Calculated properties

Task: estimate the r2SCAN+rVV10 result for NiGe (210) (MnP type) with a Cu (001) overlayer.
Answer: interfacial work of separation 2.62 J/m², work of adhesion (capped at twice the metal surface energy) 2.62 J/m², contact angle θ 73 degrees and equilibrium interface separation d<sub>eq</sub> 1.53 Å

Q: What does r2SCAN with HSE06 band edges give for crystalline Hf3AlC4 on amorphous HfSiO4 with 2 O/nm² between them (remark: a learned potential made the glass; doubtful)?
A: The Φ<sub>Bp</sub> is 4.857 eV.

Task: estimate the r2SCAN+rVV10 result for P-62m Pd2Si(10-10) on P-3m1 SrZn2As2(0001).
Answer: d<sub>min</sub> (film–substrate) 2.49 Å and interfacial dipole energy 0.37 eV

Task: estimate the r2SCAN with HSE06 band edges result for Ni2Si on CdS(0001) (remark: this method failed a lab check: a barrier's change between two contacts on one III–V crystal; this method failed a lab check: a barrier's change between two nitrides or other such compounds on Si or Ge).
Answer: Φ<sub>Bn</sub> -0.06 eV and Φ<sub>Bp</sub> 2.23 eV

Q: What does r2SCAN with HSE06 band edges give for Zr<sub>3</sub>Ir in contact with GaN (10-10) (remark: this method failed its lab check)?
A: The Φ<sub>Bn</sub> is 0.94 eV and the Φ<sub>Bp</sub> is 2.21 eV.

Task: estimate the r2SCAN+rVV10 result for the monoclinic CuAl (001)/cubic MnO (100) interface.
Answer: d<sub>min</sub> (film–substrate) 1.89 Å and interfacial dipole energy 1.44 eV

Task: estimate the r2SCAN+rVV10 result for the orthorhombic BaSi<sub>2</sub>O<sub>5</sub> (100)/hexagonal MoSe<sub>2</sub> (0001) interface.
Answer: interfacial work of separation 0.27 J/m², d<sub>min</sub> (film–substrate) 3.45 Å and interfacial dipole energy -0.24 eV

Q: What does r2SCAN+rVV10 give for the hexagonal LiO (10-10)/orthorhombic Rb<sub>2</sub>S<sub>3</sub> (110) interface?
A: The interfacial work of separation is 0.44 J/m², the d<sub>min</sub> (film–substrate) is 2.65 Å and the interfacial dipole energy is -0.10 eV.

Q: What does HSE06 with spin–orbit coupling give for the Zn<sub>0.25</sub>Cd<sub>0.4375</sub>Mg<sub>0.3125</sub>Se/AlAs<sub>1−x</sub>Sb<sub>x</sub> (x = 0.375) heterojunction, pseudomorphic on InP(110) (remark: this method failed a lab check: barrier for electrons)?
A: The conduction band offset of the second layer with respect to the first layer is 0.634 eV.

Task: estimate the r2SCAN+rVV10 with HSE06 band edges result for P63/mmc MoSe2(0001) on Pca21 CoAsS(010).
Answer: valence band offset of the film with respect to the substrate 0.73 eV and conduction band offset of the film with respect to the substrate 0.35 eV

Q: What does r2SCAN+rVV10 give for the marcasite-type CuSe<sub>2</sub> (010)/cubic ZnS (100) interface (remark: this method failed a lab check: work of separation)?
A: The interfacial work of separation is 0.41 J/m².

Q: What does r2SCAN+rVV10 give for the hexagonal Hf (10-10)/triclinic HfZrO<sub>4</sub> (001) [baddeleyite (001)] interface (remark: this method failed a lab check: work of separation)?
A: The interfacial work of separation is 2.66 J/m².

Task: estimate the r2SCAN+rVV10 result for RuAl(110) on OsO2(110) (rutile structure).
Answer: equilibrium interface separation d<sub>eq</sub> 1.36 Å

Task: estimate the r2SCAN+rVV10 result for a tetragonal InGaSb<sub>2</sub> (100) [zincblende (110)]/tetragonal HgCdTe<sub>2</sub> (100) [zincblende (110)] stack, coincidence cell 3 (remark: not checked against measurements).
Answer: valence band offset of the film with respect to the substrate 0.45 eV and conduction band offset of the film with respect to the substrate 0.26 eV

Q: What does r2SCAN+rVV10 give for a bilayer with BiOBr on top of MgAl<sub>2</sub>Se<sub>4</sub>?
A: The interlayer adhesion energy is 11.17 meV/Å², the interface spacing is 3.551 Å and the interface dipole potential step is -0.009 eV.

Task: estimate the r2SCAN+rVV10 with HSE06 band edges result for a hexagonal MoTe<sub>2</sub> (0001)/hexagonal InN (0001)A stack.
Answer: valence band offset of the film with respect to the substrate 0.94 eV and conduction band offset of the film with respect to the substrate 1.47 eV